{"formula": "SnZnAg6", "sg": "Amm2, orthorhombic", "xc": "r²SCAN", "average interband ε₂ between 800 and 2500 nm": 40}